Formula & Theory & Remark & Result \\
\hline
a single Ag adatom on Cu(100) under 3% of biaxial compression & r²SCAN+rVV10 & not checked against measurements & hopping barrier along the easiest diffusion direction 0.378 eV \\
single Ta atom adsorbed on Zr(0001) & DFT (PBEsol) & the same calculation in r2SCAN+rVV10 missed its lab check on barriers; the search for paths was incomplete & hopping barrier along the easiest diffusion direction 0.206 eV; barrier for replacement of a surface-layer atom by the adatom (exchange process) 0.395 eV \\
isolated Co adatom on Ru(0001) with 25% Mg in the top layer & RPBE & not checked against measurements; the added element's arrangement is assumed & hopping barrier along the easiest diffusion direction 1.141 eV; barrier for replacement of a surface-layer atom by the adatom (exchange process) 1.641 eV \\
a single Al adatom on Al(111) with Pd in a quarter of its top layer & DFT (PBEsol) & not checked against measurements; the added element's arrangement is assumed & hopping barrier along the easiest diffusion direction 0.779 eV; barrier for replacement of a surface-layer atom by the adatom (exchange process) 0.288 eV \\
a single Cl adatom on bare InAs(110) & r²SCAN+rVV10 & this method missed its lab check on barriers & hopping barrier along the easiest diffusion direction 0.331 eV; hopping diffusion barrier along the second easiest direction 0.942 eV \\
single W atom adsorbed on Rh(111) at a biaxial strain of −3% & DFT (PBEsol) & not checked against measurements & hopping barrier along the easiest diffusion direction 0.369 eV \\
single Zn adatom on monolayer WSe2 & r²SCAN+rVV10 & this method missed its lab check on barriers & hopping barrier along the easiest diffusion direction 0.021 eV \\
one adsorbed Zr atom on the bare (110) surface of RuAl & r²SCAN+rVV10 & this method missed its lab check on barriers; the program warned about an electronic state; the slab's magnetism may be an artefact & hopping barrier along the easiest diffusion direction 1.160 eV; hopping diffusion barrier along the second easiest direction 1.172 eV \\
isolated W adatom on Ta(110) with 25% Cu in the top layer & r²SCAN+rVV10 & not checked against measurements; the added element's arrangement is assumed & hopping barrier along the easiest diffusion direction 1.485 eV; barrier for replacement of a surface-layer atom by the adatom (exchange process) 0.412 eV \\
Cu adatom on clean anatase-TiO2(101), single-adatom limit & rev-vdW-DF2 & the same calculation in r2SCAN+rVV10 missed its lab check on barriers & hopping barrier along the easiest diffusion direction 1.021 eV \\
single Sn atom adsorbed on Pd(100) & r²SCAN+rVV10 & this method missed its lab check on barriers; the slab's magnetism may be an artefact & hopping barrier along the easiest diffusion direction 0.921 eV; barrier for replacement of a surface-layer atom by the adatom (exchange process) 0.884 eV \\
single adsorbed silver atom on (0001)-oriented cobalt strained 1.5% in biaxial tension & r²SCAN+rVV10 & not checked against measurements & hopping barrier along the easiest diffusion direction 0.045 eV \\